{"formula": "monoclinic La3 O2 Se2", "sg": "C2/m", "xc": "r2SCAN", "volume [Å³ per atom]": 23.1}
{"formula": "monoclinic rhodium titanium selenide (RhTi2Se6)", "sg": "C2/m", "xc": "r2SCAN+rVV10", "mean Bader basin volume (Rh) [Å³]": 15.1, "mean Bader basin volume (Ti) [Å³]": 9.4, "mean Bader basin volume (Se) [Å³]": 26.9}
{"formula": "tetragonal HfTa2Ir9 intermetallic", "sg": "P4/mmm", "xc": "r2SCAN", "formation energy [eV per atom]": -0.80}
{"formula": "triclinic gold iridium fluoride (AuIrF6)", "sg": "P-1", "xc": "HSE06", "calculated least direct gap [eV]": 1.64}
{"formula": "MnBe12", "sg": "I4/mmm", "xc": "r2SCAN", "unscreened plasma energy of free electrons [eV]": 4.20, "least unscreened plasma energy over polarisations [eV]": 3.76, "lowest plasmon [eV]": 19.97, "sunlight absorbed by an opaque piece [%]": 46, "daylight through a 10 nm film [%]": 26, "width of hyperbolic range [eV]": 0.00}
{"formula": "Ti3Al2O", "sg": "P4132", "xc": "r2SCAN", "interband ε2 (0.5 eV)": 61, "interband ε2 (0.75 eV)": 50, "interband ε2 (1 eV)": 37, "interband ε2 (1.25 eV)": 25, "interband ε2 (1.5 eV)": 23, "interband ε2 (2 eV)": 21}
{"formula": "bradleyite (Na3Mg(CO3)(PO4))", "xc": "r2SCAN", "gap slope with pressure [meV/GPa]": 65.4, "calculated gap slope with log volume [eV]": -4.40, "calculated least direct gap slope with log volume [eV]": -4.44, "hydrostatic bulk modulus [GPa]": 67.3}
{"formula": "hexagonal CaLaPd4Sn2 intermetallic", "sg": "P-6m2", "xc": "r2SCAN", "states at the Fermi level per eV per atom of its element (Ca 3d)": 0.28, "states at the Fermi level per eV per atom of its element (La 5d)": 0.74, "states at the Fermi level per eV per atom of its element (La 4f)": 0.079, "states at the Fermi level per eV per atom of its element (Pd 4d)": 0.24, "states at the Fermi level per eV per atom of its element (Sn 5s)": 0.032, "states at the Fermi level per eV per atom of its element (Sn 5p)": 0.77}
{"formula": "Sc2Te3", "sg": "P21/m", "xc": "HSE06", "calculated least direct gap [eV]": 0.93, "calculated band gap with spin-orbit coupling [eV]": 0.55, "calculated least direct gap with spin-orbit coupling [eV]": 0.64}
{"formula": "triclinic barium oxalate", "sg": "P-1", "xc": "r2SCAN", "shear modulus [GPa]": 16.4, "Young's modulus [GPa]": 43.7, "Poisson ratio": 0.33, "density [g/cm³]": 3.92, "hydrostatic bulk modulus [GPa]": 31.8, "universal anisotropy index": 4.1}
{"formula": "monoclinic HfMnZn11 intermetallic", "sg": "C2/m", "xc": "r2SCAN", "electrons per atom (filled shells, Hf 5d)": 3.9, "band centre from the Fermi level (filled shells, Hf 5d) [eV]": -2.14, "electrons per atom (filled shells, Mn 3d)": 5.9, "band centre from the Fermi level (filled shells, Mn 3d) [eV]": -3.00, "electrons per atom (filled shells, Zn 3d)": 10, "band centre from the Fermi level (filled shells, Zn 3d) [eV]": -7.91}
{"formula": "monoclinic La4 P2 Sb1 Se1", "sg": "P2/m", "xc": "r2SCAN+rVV10", "volume [Å³ per atom]": 29.5}
{"formula": "cubic actinium arsenide (AcAs)", "sg": "Fm-3m", "xc": "r2SCAN shifted to the HSE06 gap + spin-orbit coupling", "direct absorption at 589 nm [per μm]": 22, "efficiency of an ideal solar cell 0.5 μm thick by direct absorption [%]": 4.1}
{"formula": "monoclinic La8Zn2Al intermetallic", "sg": "C2/m", "xc": "r2SCAN", "field gradient Vzz (Zn) [×10²¹ V/m²]": -2.70, "field gradient's asymmetry (Zn)": 0.23, "quadrupole coupling size (Zn) [MHz]": 7.95, "highest NQR line (Zn) [MHz]": 2.36, "field gradient Vzz (Al) [×10²¹ V/m²]": -1.45, "field gradient's asymmetry (Al)": 0.58}
{"formula": "ZnCo2SbO6", "sg": "P1", "xc": "r2SCAN+U", "net magnetic moment [μB per atom]": 0.00}
{"formula": "BaGaAs", "sg": "Cm", "xc": "r2SCAN+rVV10", "energy above hull [meV/atom]": 116, "cohesive energy [eV/atom]": 3.66, "density [g/cm³]": 5.48}